formula  space group  functional  result
tetragonal Ga2MgLa3  P4/mmm, no. 123  DFT-r2SCAN  unscreened Drude plasma frequency ħω_p 2.94 eV; lowest plasmon energy ħω_pl 11.34 eV; localised surface plasmon Q factor (−ε1/ε2) for 633 nm light 0.19; αs (opaque sample) 38 %; visible light transmittance of a 10 nm film 21 %; bandwidth of hyperbolic dispersion 0.00 eV
tetragonal PtPdRhRu  P4mm, no. 99  DFT-r2SCAN  unscreened Drude plasma frequency ħω_p 6.75 eV; lowest bare plasma energy over all polarisations 5.51 eV; localised surface plasmon Q factor (−ε1/ε2) for 633 nm light 1.0; αs (opaque sample) 19 %; visible light transmittance of a 10 nm film 11 %; bandwidth of hyperbolic dispersion 0.00 eV
V5Ru6Ir  Immm  DFT-r2SCAN  unscreened Drude plasma frequency ħω_p 3.23 eV; lowest bare plasma energy over all polarisations 2.55 eV; lowest plasmon energy ħω_pl 10.96 eV; αs (opaque sample) 34 %; visible light transmittance of a 10 nm film 7 %; bandwidth of hyperbolic dispersion 0.00 eV
monoclinic Y5LaSe6  C2/m, no. 12  DFT-r2SCAN  unscreened Drude plasma frequency ħω_p 5.49 eV; lowest bare plasma energy over all polarisations 5.31 eV; lowest plasmon energy ħω_pl 2.73 eV; extent of the optically clear region above the plasmon energy 0.00 eV; localised surface plasmon Q factor (−ε1/ε2) for 633 nm light 1.7; αs (opaque sample) 32 %
rock-salt MnN  Fm-3m  DFT-r2SCAN  unscreened Drude plasma frequency ħω_p 6.24 eV; lowest plasmon energy ħω_pl 10.78 eV; localised surface plasmon Q factor (−ε1/ε2) for 633 nm light 0.79; αs (opaque sample) 38 %; visible light transmittance of a 10 nm film 45 %; average interband ε₂ between 800 and 2500 nm 18
Ti2In2C  R-3m  DFT-r2SCAN  unscreened Drude plasma frequency ħω_p 4.45 eV; lowest bare plasma energy over all polarisations 2.17 eV; lowest plasmon energy ħω_pl 13.06 eV; αs (opaque sample) 43 %; visible light transmittance of a 10 nm film 20 %; bandwidth of hyperbolic dispersion 0.00 eV
V2CoNi  P4/mmm  DFT-r2SCAN  unscreened Drude plasma frequency ħω_p 5.40 eV; lowest bare plasma energy over all polarisations 4.67 eV; lowest plasmon energy ħω_pl 14.57 eV; localised surface plasmon Q factor (−ε1/ε2) for 633 nm light 0.01; αs (opaque sample) 35 %; visible light transmittance of a 10 nm film 13 %
Ir5Ga4Al  P4/mmm  DFT-r2SCAN  unscreened Drude plasma frequency ħω_p 4.64 eV; lowest bare plasma energy over all polarisations 4.57 eV; αs (opaque sample) 46 %; visible light transmittance of a 10 nm film 30 %; average interband ε₂ between 800 and 2500 nm 26
CaAg2Sn2  I4/mmm  DFT-r2SCAN  unscreened Drude plasma frequency ħω_p 5.25 eV; lowest bare plasma energy over all polarisations 4.90 eV; lowest plasmon energy ħω_pl 11.20 eV; αs (opaque sample) 46 %; visible light transmittance of a 10 nm film 35 %; bandwidth of hyperbolic dispersion 0.00 eV
VAl14  P42/mnm  DFT-r2SCAN  unscreened Drude plasma frequency ħω_p 4.46 eV; lowest bare plasma energy over all polarisations 3.98 eV; lowest plasmon energy ħω_pl 16.33 eV; localised surface plasmon Q factor (−ε1/ε2) for 633 nm light 0.60; αs (opaque sample) 21 %; visible light transmittance of a 10 nm film 6 %
tetragonal Ga3Rh2Mn  P4/mmm, no. 123  DFT-r2SCAN  unscreened Drude plasma frequency ħω_p 3.77 eV; lowest bare plasma energy over all polarisations 3.68 eV; lowest plasmon energy ħω_pl 18.95 eV; localised surface plasmon Q factor (−ε1/ε2) for 633 nm light 0.08; αs (opaque sample) 43 %; visible light transmittance of a 10 nm film 29 %
Hf2WIn  P4/mmm  DFT-r2SCAN  unscreened Drude plasma frequency ħω_p 4.06 eV; lowest bare plasma energy over all polarisations 3.68 eV; lowest plasmon energy ħω_pl 16.98 eV; αs (opaque sample) 50 %; visible light transmittance of a 10 nm film 21 %; bandwidth of hyperbolic dispersion 0.00 eV